1. monoclinic TiSnS2Se2 (Pm, #6): r2SCAN+D3(BJ) density of states within about 0.2 eV of the Fermi level 0.185 states/eV per atom
2. tetragonal HfTiHg (P4/nmm, #129): optB88-vdW volume 20.2 Å³/atom
3. chalcostibite CuSbS2 (Pnma): GW (G0W0@r2SCAN) theoretical smallest direct gap 1.164 eV; vs experiment: smallest direct gap 1.6 eV (300 K, optical absorption)
4. rhombohedral CdInSbSe (R3m, #160): r2SCAN meta-GGA (remark: without LO-TO splitting) top optical phonon 188 cm-1
5. tetragonal BaIn2Te4 (P4/nbm, #125): GGA-PBEsol (remark: without LO-TO splitting) top optical phonon 189 cm-1
6. orthorhombic MgZn2O3 (Imm2, #44): DFT-LDA (remark: doubtful: it includes the strain energy of another functional's geometry) energy relative to the P-3m1 structure -16.54 meV/atom
7. Ti2VMoN2 (Imm2): HSE06 hybrid DFT density of states within about 0.2 eV of the Fermi level 0.446 states/eV per atom
8. rhombohedral ordered ScGa0.5Al1.5 (R-3m, #166): r2SCAN+SOC volume 17.7 Å³/atom